DFT results

- Sc2SnGeSb2Te8 in Pm, #6: DFT-LDA (remark: doubtful: it includes the strain energy of another functional's geometry) enthalpy of mixing ΔH_mix from the R3m end members ScSnSbTe4 and ScGeSbTe4 3.613 meV atom⁻¹